Simulation summary

Compound & Symmetry & Case & Theory & Remark & Result \\
\hline
anatase-phase TiO$_2$ in which 2 In and 1 Mo replace Ti atoms in a cell of 16 formula units & - & most favorable arrangement found, C2 symmetry, no external stress, a ≤ b in the ideal anatase frame & r2SCAN+rVV10 & not checked against measurements; functionals disagree on whether it's polar; includes local shifts around the defects & mean Ti polar displacement ⟨u$_a$⟩ 0.007 Å; avg. Ti polar shift ∥ b 0.007 Å; average polar displacement of Ti along c 0.000 Å \\
oxygen vacancy (V_O) in amorphous indium zinc oxide with In:Zn = 1:3 & - & site mean & HISS + transition-state theory with r2SCAN prefactors & a learned potential made the glass; not checked against measurements & log10 rate constant (s⁻¹) at 100 °C for the lowest-barrier vacancy migration step, q = +2 4.3; log10 rate constant (s⁻¹) at 250 °C for the lowest-barrier vacancy migration step, q = +2 6.8 \\
single niobium adatom on suspended monolayer SnS$_2$ (1T polytype) without defects & - & - & r2SCAN+rVV10 & not checked against measurements; may not be converged; assumes that the spin changes freely; a lower state that displaces an atom of the sheet isn't counted & barrier to cross the sheet from its most stable binding site 1.88 eV \\
amorphous In-Zn mixed oxide with a molar In-to-Zn ratio of 1:5 & - & Zn atom (neighbours O at 1.97, 2.01 and 2.03 Å; H at 1.67 Å; nearest metal Zn at 2.67 Å; 1.67 Å from the defect) at an O vacancy holding one H (charge +1; as H on metal; the missing O was bonded to 4 Zn; nearest metals Zn at 1.9 Å, Zn at 2.0 Å, Zn at 2.2 Å, Zn at 2.3 Å and Zn at 2.7 Å) & HSE06 on r2SCAN geometries & such values missed their lab check; a learned potential made the glass & ⁶⁷Zn C_Q 11.3 MHz; asymmetry parameter of the nuclear quadrupole interaction 0.51 \\
4H-SiC & - & Ga at the Si position adjacent to Ti at the Si position, 4H polytype, charge 0, spin 1/2, on the hexagonal site of Si and the quasi-cubic site of Si, about Cs symmetry, nucleus: Ga with 4 C at 1.98 to 2.05 Å, part of the defect, 2.02 Å from the atom with the most spin & hybrid DFT (HSE06) & probably depends on the cell's size & ⁶⁹Ga quadrupolar coupling constant C$_Q$ 25.0 MHz; nuclear quadrupole coupling asymmetry η 0.36; net spin within the atom's Voronoi cell 0.029 electrons; site-projected net spin of s character (PAW sphere) -0.006 electrons; atomic p spin population ρ$_p$ (PAW sphere) 0.033 electrons; N$_d$↑ − N$_d$↓ in the atom's PAW sphere 0.014 electrons \\
2H-MoTe$_2$ (P63/mmc) substitutionally doped with tin to 5.4×10²⁰ cm⁻³ (4.17% of the molybdenum sites) & - & bulk layered compound, periodic impurities in the neutral charge state, lattice vectors from r2SCAN+rVV10 before doping, SOC off & r2SCAN on r2SCAN+rVV10 geometries & not checked against measurements; one dopant per cell can't show mixed charge states & number of free carriers per dopant atom in the host bands 0.00 \\
amorphous In-Ga mixed oxide with a molar In-to-Ga ratio of 1:2 & - & mean spectrum of 64 random O atoms, pristine, broadened by 1 eV, energies aligned to the experimental peak of ZnO & LAK with a full core hole on r2SCAN geometries & not checked against measurements; a learned potential made the glass & σ$_{abs}$ at the only O K-edge peak 0.97 Mb \\
interstitial Si in amorphous Ti$_{37}$Al$_{27}$C$_{36}$ & - & initially placed in the largest voids and relaxed, averaged over sites & DFT (r2SCAN) & this method missed its lab check; a learned potential made the glass; an estimate, as the glass settled further at some sites; single hops understate the barrier to diffusion & E$_{sol}$ at the TS of the minimum-barrier hop (vs. bulk Si) 1.55 eV \\
α-quartz SiO$_2$ & P3$_2$21 & Hf at the Si position adjacent to P at the Si position, charge 0, spin 1/2, about C1 symmetry, nucleus: Hf with 5 O at 1.91 to 2.82 Å, part of the defect, 3.17 Å from the atom with the most spin & PBEsol on HSE06 geometries & this charge is never the stable one; the isotropic part lacks core polarization & isotropic hyperfine coupling constant of ¹⁷⁷Hf 6.32 MHz; ¹⁷⁷Hf anisotropic hyperfine parameter b (A∥ = a + 2b) 0.28 MHz \\
single Sc atom on freestanding 1T-HfSe$_2$ monolayer with one Se vacancy in the top Se layer & - & - & rev-vdW-DF2 on r2SCAN+rVV10 geometries & the same calculation in r2SCAN+rVV10 missed its lab check; a site away from the opening is lower & −ΔE$_{ads}$ at the most stable site, relative to the free atom 3.86 eV; lowest-energy-site energy with respect to an adatom on the pristine monolayer 0.29 eV \\
BP (F-43m) at 6.25% C occupancy of the P site (2.7×10²¹ C atoms per cm³) & - & without spin-orbit coupling, periodic arrangement of neutral dopant atoms, undoped bulk r2SCAN cell dimensions & DFT (r2SCAN) & not checked against measurements & hole–dopant scattering potential (rms matrix element × cell volume) for states 0.98 Å⁻¹ apart and 0.48 eV from the band edge 4 eV Å³ \\
amorphous In-Ga-Zn-O (In:Ga:Zn = 3:1:2) & - & hydroxyl's O at an O vacancy holding two H (charge +2) & LAK ΔSCF on r2SCAN geometries & a learned potential made the glass; some sites include a lasting rearrangement of the glass & 1σ of the O 1s CLS (N = 7 sites) 0.38 eV \\
amorphous Ni$_{60}$Al$_{15}$N$_{25}$ (a-Ni$_{60}$Al$_{15}$N$_{25}$) & - & melt-quench structure, initially aligned spins, no thermal disorder & PBEsol + Kubo-Greenwood & this method missed its lab check on glasses; some light atoms bonded to each other; a learned potential made the glass & spin-up residual resistivity, up being parallel to the initial moments 430 μΩ cm; residual resistivity of the spin channel antiparallel to the starting moments 430 μΩ cm \\
amorphous Ga-Zn mixed oxide with a molar Ga-to-Zn ratio of 5:1 & - & O atom (bonded to 2 Ga and 1 Zn; 2.32 Å from the defect) at interstitial H (charge -1; as a hydroxyl; nearest metals Ga at 2.4 Å, Ga at 2.5 Å, Zn at 2.8 Å, Ga at 2.9 Å and Ga at 3.0 Å) & DFT (r2SCAN) & not checked against measurements; a learned potential made the glass; metals trap two of the electrons; includes a lasting rearrangement of the glass; without the cell's charged background, about 0.2 eV higher per unit of positive charge; with the core hole its sign may differ & initial-state O 1s core-level binding energy shift relative to the O average in the defect-free film -0.46 eV; initial-state contribution to the O 1s binding energy shift, referenced to the same atom with no defect present 0.18 eV \\
gaseous Mo(N(CH3)2)3I & - & - & ωB97M-V//ωB97X-D3(BJ) & - & ground-state multiplicity 1 \\
baddeleyite (ZrO$_2$) & - & Ge at the Zr position adjacent to Si at the Zr position, charge -2, C1 symmetry, local vibrational mode: the 3rd highest of 3, mainly a stretch of O-Si & DFT (r2SCAN) & its lab check passed, but had no case like this; the structure may be metastable in r2SCAN & harm. freq. 866 cm^-1; harmonic LVM frequency ω with ³⁰Si instead of ²⁸Si as the defect Si atom 860 cm^-1; harmonic frequency ω with an O atom 1.65 Å away from the defect's Si labeled as ¹⁸O instead of ¹⁶O 836 cm^-1 \\